GGA-PBEsol gives BaAgCuSe2 (Cmme, no. 67) (remark: doubtful) a mean clamped-ion dielectric constant of 9.278 and a n_avg (long-wavelength limit, mean over directions) of 3.046.